DFT results

rhombohedral Ba3O9Y4 (R3) / r2SCAN+D3(BJ) / average high-frequency dielectric constant: 3.902 / n∞ (orientational average): 1.976 / refractive index difference ne − no: 0.022
monoclinic CdMgSSe2Zn (C2) / DFT (PBEsol) / average high-frequency dielectric constant: 6.126 / n∞ (orientational average): 2.475
monoclinic Ge2O3S (P21) / DFT (r2SCAN) / average high-frequency dielectric constant: 3.364 / n∞ (orientational average): 1.834
monoclinic CdSSe2Zn2 (Cm), under uniaxial strain of +1% in the [100] direction / DFT (PBEsol) (remark: doubtful) / average high-frequency dielectric constant: 7.202 / n∞ (orientational average): 2.684
monoclinic LiO (C2/m) / DFT (PBEsol) / average high-frequency dielectric constant: 2.899 / n∞ (orientational average): 1.703
triclinic CaGeTe2 (P1) / DFT (PBEsol) (remark: doubtful) / average high-frequency dielectric constant: 16.24 / n∞ (orientational average): 4.030
orthorhombic Au2S4SiZn (Pmn21) / DFT (r2SCAN) / average high-frequency dielectric constant: 6.789 / n∞ (orientational average): 2.606
monoclinic CdSe7Y4 (Cm) / DFT (PBEsol) (remark: doubtful) / average high-frequency dielectric constant: 9.261 / n∞ (orientational average): 3.043
cubic AsRhZr (F-43m) / DFT (PBEsol) / average high-frequency dielectric constant: 16.78 / n∞ (orientational average): 4.096 / refractive index difference ne − no: 0.000
cubic MgO4Y2 (Fd-3m) / r2SCAN+D3(BJ) / average high-frequency dielectric constant: 3.470 / n∞ (orientational average): 1.863 / refractive index difference ne − no: 0.000
tetragonal Ag2Br4Zn (I-4), using the Ag2ZnCl4 cell parameters / DFT (r2SCAN) / average high-frequency dielectric constant: 4.146 / n∞ (orientational average): 2.036 / refractive index difference ne − no: -0.039
Cs2Be2BrCl5 (Cm) / DFT (PBEsol) / average high-frequency dielectric constant: 2.737 / n∞ (orientational average): 1.654
monoclinic BaBiO6SrTa (Cm) / DFT (PBEsol) / average high-frequency dielectric constant: 5.587 / n∞ (orientational average): 2.364
monoclinic LaTe2 (C2/m) / DFT (r2SCAN) (remark: doubtful) / average high-frequency dielectric constant: 11.10 / n∞ (orientational average): 3.332
AgGaSe2 (P42/m) / DFT (PBEsol) / average high-frequency dielectric constant: 5.346 / n∞ (orientational average): 2.312 / refractive index difference ne − no: 0.282; vs observed: AgGaSe2 (I-42d): size of the birefringence = 0.0328 (ne < no); AgGaSe2 (chalcopyrite, I-42d): electronic permittivity = 6.8, refractive index = 2.8
BaZnOS (P63mc) / AK13 / average high-frequency dielectric constant: 4.114 / n∞ (orientational average): 2.028 / refractive index difference ne − no: -0.183
orthorhombic BaCaS3Zn (Cmcm) / DFT (r2SCAN) / average high-frequency dielectric constant: 4.809 / n∞ (orientational average): 2.193
monoclinic Ba2Bi2O2S3 (C2/m), (100) biaxial strain, ε = -0.75% / r2SCAN+D3(BJ) / average high-frequency dielectric constant: 6.837 / n∞ (orientational average): 2.615
tetragonal CaO6Ta2 (P4/mmm) / DFT (r2SCAN) / average high-frequency dielectric constant: 4.670 / n∞ (orientational average): 2.161 / refractive index difference ne − no: 0.004
Ba2SbCl (R-3m) / DFT (PBEsol) (remark: doubtful) / average high-frequency dielectric constant: 7.505 / n∞ (orientational average): 2.740
tetragonal CaSe4SiTl2 (I-42m) / DFT (PBEsol) (remark: doubtful) / average high-frequency dielectric constant: 8.980 / n∞ (orientational average): 2.997
monoclinic AgHg2SScSe3 (Cm) / DFT (PBEsol) (remark: doubtful) / average high-frequency dielectric constant: 9.261 / n∞ (orientational average): 3.043
cubic RhScZn4 (F-43m) / DFT (r2SCAN) (remark: doubtful) / average high-frequency dielectric constant: 27.27 / n∞ (orientational average): 5.222
monoclinic AuGaO8Se2 (C2/m) / HLE16 / average high-frequency dielectric constant: 2.909 / n∞ (orientational average): 1.706